compound & space group & case & theory & result \\
\hline
γ-lithium iodate & - & (010) surface, top layer O, then O & r²SCAN & filled surface states above valence top 0.24 eV; tensile surface stress averaged over directions 0.4 N/m \\
orthorhombic zirconium phosphate tungstate & - & (010) surface, top layer 2 O, then 2 O (out of WO$_2$), W (out of WO$_2$) and 2 P & r²SCAN & filled surface states above valence top 1.64 eV; empty surface states below conduction bottom 0.20 eV; tensile surface stress averaged over directions 0.4 N/m \\
B$_3$CaHO$_6$ & Pna2$_1$, no. 33 & (010) surface, top layer OH, then O & r²SCAN & filled surface states above valence top 1.15 eV; empty surface states below conduction bottom 0.33 eV; tensile surface stress averaged over directions 0.0 N/m \\
perovskite gadolinium scandium oxide & - & (001) surface, top layer 2 O, then O & r²SCAN & filled surface states above valence top 0.26 eV; empty surface states below conduction bottom 0.46 eV; tensile surface stress averaged over directions 1.7 N/m \\
RbMnCl3·2H2O & P-1 & (001) surface, ending in H over Cl & r2SCAN+U & filled surface states above valence top 0.12 eV; tensile surface stress averaged over directions 0.3 N/m \\
K$_6$O$_7$Ti$_2$ & P2$_1$/c, no. 14 & (001) surface, top layer O, then K and TiO & r²SCAN & filled surface states above valence top 0.63 eV; empty surface states below conduction bottom 0.22 eV; tensile surface stress averaged over directions 0.3 N/m \\
BaO$_8$P$_2$Pt & C2/m, no. 12 & (11$\bar{2}$) surface, top layer O, then O and O & r²SCAN & filled surface states above valence top 0.22 eV; empty surface states below conduction bottom 1.27 eV; tensile surface stress averaged over directions 1.1 N/m \\
CrMnO$_6$Sn & P4$_2$nm, no. 102 & (110) surface, top layer 2 O, then O & r2SCAN+U & filled surface states above valence top 0.13 eV; tensile surface stress averaged over directions 0.9 N/m \\
MgCd3O4 & P-43m & (210) surface, ending in half a plane of MgCd over O & r²SCAN & filled surface states above valence top 0.29 eV; tensile surface stress averaged over directions 0.3 N/m \\
GaInO$_5$Zn$_2$ & P6$_3$/mmc, no. 194 & (10$\bar{1}$2) surface, top layer half a plane of O, then O, half a plane of Ga, Zn, half a plane of O and O & r²SCAN & filled surface states above valence top 0.11 eV; tensile surface stress averaged over directions 0.8 N/m \\
H$_2$MgO$_8$Se$_2$ & P2$_1$/c, no. 14 & (001) surface, top layer O, then H, O (out of SeO), Se (out of SeO), O and O & r²SCAN & filled surface states above valence top 0.61 eV; tensile surface stress averaged over directions 0.1 N/m \\
La2(SO4)3 & C2/c & (001) surface, ending in half a plane of O over O & r²SCAN & filled surface states above valence top 0.14 eV; empty surface states below conduction bottom 0.21 eV; tensile surface stress averaged over directions 1.0 N/m \\